DFT results

P(NMe2)3 adsorbed on α-cristobalite SiO2(101) with 4.9 single silanols per nm², coverage 0.61 per nm², intact by r2SCAN+rVV10 => shortest hydrogen bond (O-H···N, from the surface's H to the acceptor) 1.59 Å, largest change in P-N bond length on adsorption 0.041 Å, largest change in C-N bond length on adsorption 0.019 Å
amorphous InGaZnO4 of low density (4.75 g/cm³), Ga atom (neighbours O at 1.81, 1.83 and 1.91 Å; H at 1.64 Å; nearest metal In at 3.14 Å; 1.64 Å from the defect) at an O vacancy holding two H (charge +2; as one H on metal and a hydroxyl; the missing O was bonded to 2 In and 1 Ga; nearest metals Ga at 1.7 Å, In at 2.0 Å, In at 2.4 Å, Ga at 3.3 Å and Zn at 3.8 Å) by HSE06 ΔSCF on r2SCAN geometries (remark: not checked against measurements; a learned potential made the glass; without the cell's charged background, about 0.2 eV higher per unit of positive charge) => core-level Ga 2p binding-energy shift (relative to its element's mean in the defect-free film) 0.49 eV